## the reaction CCN* → C2* + N* on Al-terminated Al3Ti(110)
harmonic transition-state theory on RPBE//rev-vdW-DF2 results
log10 of the forward rate constant in s⁻¹ (200 °C): -5.5
log10 of the forward rate constant in s⁻¹ (300 °C): -2.3
log10 of the forward rate constant in s⁻¹ (400 °C): 0.0
log10 of the backward rate constant in s⁻¹ (300 °C, per site at unit coverages): -0.1

## LaF3(0001) surface, ligand transfer F* + HCl → Cl* + HF, which hands Cl to a top La atom (originally bonded to 9 F), 1.33 nm² cell
ωB97M-V//r2SCAN+rVV10 results
remark: not checked against measurements
adsorption energy before reaction (negative if bound): -0.51 eV
reaction energy (from the separated reactants to the separated products): -0.22 eV
reaction energy (from the separated reactants to the adsorbed products, before desorption): -0.72 eV
desorption energy of the gaseous product: 0.50 eV

## reaction between adsorbed PtF2 and one hydrogen adatom yielding surface-bound PtF and HF on the Si-terminated (011) face of PtSi (axes chosen so that b < a < c)
harmonic transition-state theory on r2SCAN+rVV10//rev-vdW-DF2 results
remark: the same calculation in rev-vdW-DF2 missed its lab check on barriers; only an estimate, as no saddle converged; further bonds break past the saddle
log10 of the backward rate constant in s⁻¹ (300 °C, per site at unit coverages): 1.4

## alpha-diarsenic triselenide, ruthenium substituting for arsenic, on the 4e site with 3 Se neighbours at a mean 2.42 Å
DD-RSH-CAM results
remark: this charge state isn't settled
distance from the Ru atom to its nearest neighbour, Se (charge -3): 2.40 Å
displacement of the Ru atom from the lattice site (charge -3): 0.18 Å

## Ta3B2 [P4/mbm], r2SCAN structure
r2SCAN with spin–orbit coupling results
mean Fermi velocity: 6.62 ×10⁵ m/s

## polar orthorhombic (Pca21) HfO2 with V on 12.5% of the cation sites and compensating vacancies on 3.12% of the cation sites, stress-free, one quasi-random Hf27V4O64 cell
r2SCAN+rVV10 results
mean static permittivity (at fixed strain): 25.5
static permittivity along the long axis a (at fixed strain): 21.9
static permittivity along b (at fixed strain): 26.3
static permittivity along the polar axis c (at fixed strain): 28.4

## amorphous In-Ga-Zn-O (In:Ga:Zn = 1:3:2), O atom (bonded to 1 Ga and 2 Zn; 2.67 Å from the defect) at an O vacancy holding one H (charge +1; as H on metal; the missing O was bonded to 1 In and 3 Ga; nearest metals Ga at 1.6 Å, Ga at 2.3 Å, In at 2.4 Å, Ga at 2.5 Å and Ga at 3.1 Å)
DFT-r2SCAN results
remark: not checked against measurements; a learned potential made the glass; without the cell's charged background, about 0.2 eV higher per unit of positive charge; with the core hole its sign may differ
initial-state O 1s binding-energy shift (relative to its element's mean in the defect-free film): -0.15 eV
initial-state O 1s binding-energy shift (relative to the same atom without the defect): -0.02 eV

## krypton–palladium neutral-atom pair in isolation, lowest electronic state found, relative to the separate atoms
scalar-relativistic r2SCAN results
remark: not checked against measurements
interaction energy (1.3 Å apart): 47.27 eV
interaction energy (1.4 Å apart): 30.26 eV
interaction energy (1.5 Å apart): 19.23 eV
interaction energy (1.6 Å apart): 12.01 eV
interaction energy (1.8 Å apart): 4.285 eV
interaction energy (2 Å apart): 1.178 eV

## L12 trinickel silicide, r2SCAN structure
DFT-HSE06 results
product ρλ of resistivity and mean free path (constant mean free path): 32.6 ×10⁻¹⁶ Ω m²

## low-density a-InGaZnO4 model with ρ = 5.53 g·cm⁻³, O atom (bonded to 1 In, 1 Ga and 1 Zn; 3.37 Å from the defect) at interstitial H (charge +1; as a hydroxyl; nearest metals Zn at 2.4 Å, Ga at 2.5 Å, Ga at 2.5 Å, In at 2.6 Å and In at 3.0 Å)
DFT-r2SCAN results
remark: not checked against measurements; a learned potential made the glass; without the cell's charged background, about 0.2 eV higher per unit of positive charge; with the core hole its sign may differ
initial-state O 1s binding-energy shift (relative to its element's mean in the defect-free film): -0.05 eV
initial-state O 1s binding-energy shift (relative to the same atom without the defect): 0.13 eV

## clean Ru(0001) surface, reaction Hf(NMe2)4 → C8H23HfN4* + H* (by C-H scission; Hf(NMe2)4 = tetrakis(dimethylamido)hafnium) at a full inhibitor layer of aniline (bound by aniline → C6H6N* + ½ H2; 1.9 per nm²), 1.57 nm² cell
r2SCAN+rVV10 results
Bader charge of the reacting Ru atom at the transition state: -0.01 e
Bader charge of the reacting C atom at the transition state: 0.52 e
Bader charge of the reacting H atom at the transition state: -0.16 e

## clean W(110) surface, inhibitor layer of chlorotrimethylsilane (bound by SiMe3Cl → SiC3H9* + Cl*), 1.48 nm² cell, 0.7 molecules per nm²
r2SCAN+rVV10 results
remark: its electronic state is in doubt
fraction of the surface covered by the molecules' van der Waals spheres: 0.29
diameter of the widest opening: 7.7 Å
mean height of the molecules' top atoms above the surface: 4.4 Å

## the gas-phase dissociative ionization e⁻ + BCl → B + Cl⁺ + 2 e⁻
r2SCAN-D4//ωB97X-D3(BJ) results
remark: not checked against measurements
thermochemical threshold energy at 0 K: 18.28 eV

## H_i near the a-HfO2/a-InGaZnO4 interface, 0.5 Å into the amorphous HfO2 from interface 1, bonded to 1 O at charge +1, bonded to 1 In + 1 Zn at charge -1
DFT-HSE06 results
remark: one site in one model; shallow levels aren't counted
stable charge across the gap of amorphous InGaZnO4: 1 e

## gas-phase dissociative ionization e⁻ + BH3(OMe2) → BH2(OMe2) + H⁺ + 2 e⁻
CCSD(T)//ωB97X-D3(BJ) results
remark: not checked against measurements
thermochemical threshold energy at 0 K: 17.95 eV

## rock-salt GaN with 6.25% of the cations replaced by Ca and 2.08% of the N atoms removed for charge neutrality, stress-free, one quasi-random Ga45Ca3N47 cell
DFT (LDA) results
remark: the same calculation in r2SCAN+rVV10 missed its lab check
energy relative to the wurtzite phase: 692.5 meV per formula unit